Crystal	System	Theory	Remark	Transition-state Al–I bond length for the bond being broken [Å]	ν_imag of the transition state (magnitude, slab frozen) [cm⁻¹]	net atomic Bader charges summed over the adsorbate in the transition state [e]	ΔZPE‡ (forward) [eV]
reaction Al(EtCp)I2* → Al(EtCp)I* + I* on Al/Ir-terminated IrAl(110)	-	rev-vdW-DF2	the barrier may be too low, as DFT didn't follow the whole path; the barrier may be far too high, as the path may not begin at the reactant's lowest pose	3.52	34	0.39	-0.05
AlClI2(a) → AlClI(a) + I(a) on the Al-terminated (110) face of Al3Ta	-	rev-vdW-DF2	-	4.86	18	-1.10	-0.01
the reaction Al(CH3)ClI* → Al(CH3)Cl* + I* on Al-terminated γ-TiAl(110)	-	rev-vdW-DF2	-	3.13	21	-1.11	0.00
cleavage of one Al–I bond of Al(acac)I2* to yield Al(acac)I* and I* on the Al/Co-terminated (110) surface of CoAl	acac: acetylacetonate	rev-vdW-DF2	the barrier may be far too high, as the path may not begin at the reactant's lowest pose	3.44	47	-0.89	-0.07
AlHI* dissociation to AlH* + I* on the RhAl(110) surface exposing both Al and Rh	-	rev-vdW-DF2	-	2.73	33	0.51	-0.01
elementary step AlH2I* + * → AlH2* + I* on θ-CuAl2(001) with Al termination	-	rev-vdW-DF2	-	3.98	19	-0.59	-0.02